Calculated properties

According to PBEsol, TaTiNbN3 [I4mm] (on the lattice of HfTiNbN3) has a DOS within ~0.2 eV of EF of 0.447 states/eV per atom, an isotropically averaged Drude plasma energy of 8.910 eV, a bare in-plane plasma frequency ωp,ab of 9.459 eV, a Drude plasma frequency for light polarized along c of 7.697 eV, a direction-averaged resistivity scaling figure of merit (ρ0λ) of 5.287 10⁻¹⁶ Ω m² and a ρ0λ within the basal plane of 4.771 10⁻¹⁶ Ω m².

According to r2SCAN, WMoIrAg [Pmm2, #25] has a DOS within ~0.2 eV of EF of 0.652 states/eV per atom, an average vF of 4.100 10⁵ m/s, a G_Hill of 117.3 GPa, a Young's modulus E in the Hill approximation of 307.4 GPa, an isotropically averaged Drude plasma energy of 4.815 eV and a direction-averaged resistivity scaling figure of merit (ρ0λ) of 10.07 10⁻¹⁶ Ω m².

At the PBEsol level, CuAg3I4 [P-43m, #215] shows a ΔEf of -0.3 eV per atom.

At the PBEsol level, BaMg2Sb2 [P-3m1, #164] (+0.8% biaxial strain parallel to (0001)) shows a theoretical Eg of 0.8 eV.